crystal & system & method & remark & result \\
\hline
amorphous TiO2 with 4.1 OH per nm² & reaction [C6H6N]* + TiCl4 → Cl* + [C6H6N]TiCl3 at a full inhibitor layer of aniline (bound by aniline + OH* → C6H6N* + H2O; 2.7 per nm²), 1.46 nm² cell & rev-vdW-DF2//r²SCAN+rVV10 & not checked against measurements; a lower path may exist; from a constrained structure, not a true saddle; one patch of a glass that a learned potential made; the products lie above the transition state; the top may be a constrained point on the way into the layer & TS energy relative to separated reactants -0.50 eV \\
clean W(110) & reaction HfCp(NMe2)3 → Hf(C5H5)(NMe2)2* + NMe2* (HfCp(NMe2)3 = (cyclopentadienyl)tris(dimethylamido)hafnium) at a full inhibitor layer of acetic acid (bound by AcOH → C2H3O2* + ½ H2; 7.4 per nm²), less one molecule per cell,, supercell area of 1.48 nm² & optB88-vdW//r²SCAN+rVV10 & not checked against measurements; from a constrained structure, not a true saddle; the inhibitors move aside, over an unknown barrier & TS energy relative to separated reactants 4.65 eV; activation energy from the adsorbed state 5.31 eV; ΔE$_{TS}$ = E$_{TS}$(with inhibitor) − E$_{TS}$(without inhibitor), best site on each surface 6.88 eV \\
OH-terminated amorphous SiO$_{2}$ (4.1 OH nm⁻²) & reaction O-H* + Ru(chd)(CO)3 → O-Ru(CO)3(chd·H)* (Ru(chd)(CO)3 = tricarbonyl(1,3-cyclohexadiene)ruthenium) at a full inhibitor layer of trimethoxy(propyl)silane (bound by Si(nPr)(OMe)3 + H* → SiC5H13O2* + CH4O; 2.8 per nm²), less one molecule per cell,, supercell area of 1.45 nm² & ωB97M-V//r²SCAN+rVV10 & not checked against measurements; one patch of a glass that a learned potential made; the slab has a lower form & TS energy relative to separated reactants 0.73 eV; activation energy from the adsorbed state 1.50 eV; ΔE$_{TS}$ = E$_{TS}$(with inhibitor) − E$_{TS}$(without inhibitor), best site on each surface 0.84 eV; ΔE, separated reactants → adsorbed products 0.40 eV \\
clean Ru(0001) & reaction Ru(tmm)(CO)3 → C7H5O3Ru* + H* (by C-H scission; Ru(tmm)(CO)3 = tricarbonyl(trimethylenemethane)ruthenium) at a full inhibitor layer of N,N-dimethylaniline (bound by PhNMe2 → C8H10N* + ½ H2; 1.9 per nm²), supercell area of 1.57 nm² & optB88-vdW//r²SCAN+rVV10 & not checked against measurements; the inhibitors move aside, over an unknown barrier & TS energy relative to separated reactants 1.21 eV; activation energy from the adsorbed state 1.89 eV; ΔE$_{TS}$ = E$_{TS}$(with inhibitor) − E$_{TS}$(without inhibitor), best site on each surface 3.93 eV; ΔE, separated reactants → adsorbed products 0.86 eV \\
hydroxylated monoclinic ZrO$_{2}$ ($\bar{1}$11) surface with a bridging OH density of 4.5 nm⁻² & reaction MoO2Cl2 → MoO2Cl* + Cl*, supercell area of 1.33 nm² & ωB97M-V//r²SCAN+rVV10 & r2SCAN+rVV10 missed its lab check on barriers; other bonds change too & TS energy relative to separated reactants -2.10 eV \\
OH-terminated amorphous Al$_{2}$O$_{3}$ (7.2 OH nm⁻²) & reaction [C6H6N]* + MoOCl4 → Cl* + [C6H6N]MoOCl3 at a full inhibitor layer of aniline (bound by aniline + OH* → C6H6N* + H2O; 4.5 per nm²), less one molecule per cell,, supercell area of 1.11 nm² & rev-vdW-DF2//r²SCAN+rVV10 & not checked against measurements; from a constrained structure, not a true saddle; one patch of a glass that a learned potential made; the slab has a lower form & TS energy relative to separated reactants -0.06 eV; activation energy from the adsorbed state 0.86 eV \\
a-Si$_{3}$N$_{4}$ surface bearing 4.3 NH$_{2}$ groups and 4.3 NH groups per nm² & reaction Mo(CO)6 → Mo(CO)5* + CO at a full inhibitor layer of acetic acid (bound by AcOH + NH2* → C2H3O2* + NH3; 4.3 per nm²), supercell area of 1.16 nm² & HSE06-D3(BJ)//r²SCAN+rVV10 & not checked against measurements; its edge-sharing tetrahedra may be unusually reactive; one patch of a glass that a learned potential made; the slab has a lower form & TS energy relative to separated reactants 1.33 eV; activation energy from the adsorbed state 1.97 eV; ΔE$_{TS}$ = E$_{TS}$(with inhibitor) − E$_{TS}$(without inhibitor), best site on each surface 0.84 eV; ΔE, separated reactants → adsorbed products 0.69 eV; energy of the separated products relative to the separated reactants 0.85 eV \\
pristine (100) surface of TiN & reaction [C5H7O2]* + Ru(EtCp)(dmpd) → dmpd* + [C5H7O2]Ru(EtCp)* (Ru(EtCp)(dmpd) = (2,4-dimethylpentadienyl)(ethylcyclopentadienyl)ruthenium) at a full inhibitor layer of acetylacetone (enol) (bound by Hacac → C5H7O2* + ½ H2; 3.4 per nm²), less one molecule per cell,, supercell area of 1.78 nm² & optB88-vdW//r²SCAN+rVV10 & not checked against measurements; a structure isn't fully relaxed; from a constrained structure, not a true saddle & TS energy relative to separated reactants 4.51 eV \\
OH-terminated amorphous HfO$_{2}$ (6.7 OH nm⁻²) & reaction [C5H7O2]* + Hf(MeCp)2Me(OMe) → Me* + [C5H7O2]Hf(MeCp)2(OMe)* (Hf(MeCp)2Me(OMe) = methoxo(methyl)bis(methylcyclopentadienyl)hafnium) at a full inhibitor layer of acetylacetone (enol) (bound by Hacac + OH* → C5H7O2* + H2O; 3.3 per nm²), supercell area of 1.19 nm² & ωB97M-V//r²SCAN+rVV10 & not checked against measurements; an unconfirmed saddle; one patch of a glass that a learned potential made & TS energy relative to separated reactants 1.19 eV; activation energy from the adsorbed state 2.05 eV \\
Cu2O(100) with 5.6 bridging OH per nm² (a model of copper's native oxide) & reaction MoF6 → MoF5* + F*, 1.43 nm² cell & r²SCAN+rVV10 & this method missed its lab check on barriers; a spin crossing wasn't calculated & TS energy relative to separated reactants -0.96 eV \\
MgAl$_{2}$O$_{4}$ (amorphous) & reaction Al-O + H2O → Al-OH + H-O of one molecule with one Al-O bond, lowest value found among bonds of this type & r²SCAN+rVV10 & barely checked against measurements; a learned potential made the glass; probably about 0.2 eV too low, to judge by coupled cluster on molecules; the search is unsure in glasses with a metal; the molecule may have easier ways to react & barrier height ΔE‡ relative to the infinitely separated molecule and glass -0.17 eV \\
fluorosilicate glass (SiOF) with 7% F (modelled as Si36F8O68) & reaction Si-F + H2O → Si-OH + HF of one molecule with one Si-F bond, at one 1.58 Å bond picked as typical, with the attacked Si bonded to F at 1.58, O at 1.60, O at 1.61 and O at 1.61 Å, and the leaving F to 1 Si & r²SCAN on r²SCAN+rVV10 geometries & barely checked against measurements; the glass is a bond-switching model; probably about 0.2 eV too low, to judge by coupled cluster on molecules & barrier height ΔE‡ relative to the infinitely separated molecule and glass 1.06 eV; activation energy relative to the molecule's lowest-energy state next to the bond 0.92 eV \\
a-SiCN:H with 39 at.% H (modeled as Si$_{36}$N$_{22}$C$_{28}$H$_{54}$) & reaction Si-H + HCl → Si-Cl + H2 of one molecule with one Si-H bond, one 1.49 Å bond chosen for a low-energy saddle point, first coordination shell 1 H + 1 N + 2 C around the attacked Si and 1 Si around the leaving H & rev-vdW-DF2 on r²SCAN+rVV10 geometries & barely checked against measurements; the glass is a bond-switching model; probably about 0.2 eV too low, to judge by coupled cluster on molecules & barrier height ΔE‡ relative to the infinitely separated molecule and glass 0.68 eV; activation energy relative to the molecule's lowest-energy state next to the bond 1.06 eV \\
bare Mo(110) & reaction SiH2(NEt2)2 → SiH(NEt2)2* + H* (SiH2(NEt2)2 = bis(diethylamino)silane) at a full inhibitor layer of aniline (bound by aniline → C6H6N* + ½ H2; 2.6 per nm²), less one molecule per cell,, 1.54 nm² cell & optB88-vdW//r²SCAN+rVV10 & not checked against measurements & TS energy relative to separated reactants -2.42 eV; activation energy from the adsorbed state 0.19 eV; ΔE, separated reactants → adsorbed products -2.70 eV \\
Si(100)(2×1) saturated with one OH/H pair per dimer (all OH on one side of the row) & reaction O-[C3H9Si]* + MoO2Cl2 → O-MoOCl2(O[C3H9Si])* at a full inhibitor layer of (dimethylamino)trimethylsilane (bound by SiMe3(NMe2) + H* → SiC3H9* + C2H7N; 3.4 per nm²), supercell area of 1.18 nm² & r²SCAN+rVV10 & not checked against measurements & TS energy relative to separated reactants 2.01 eV; activation energy from the adsorbed state 2.35 eV; ΔE, separated reactants → adsorbed products 0.43 eV \\
As$_{2}$Se$_{3}$ (amorphous) & reaction As-As + H2O → As-OH + H-As of one molecule with one As-As bond, at one 2.57 Å bond picked as typical, with the attacked As bonded to 2 Se and 1 As, and the leaving As to 2 Se and 1 As at angles of 96° and 97° to the bond & r²SCAN on r²SCAN+rVV10 geometries & barely checked against measurements; a learned potential made the glass; probably about 0.2 eV too low, to judge by coupled cluster on molecules; the highest of 2 saddles; a higher saddle may lie on the way & barrier height ΔE‡ relative to the infinitely separated molecule and glass 2.18 eV; activation energy relative to the molecule's lowest-energy state next to the bond 2.23 eV \\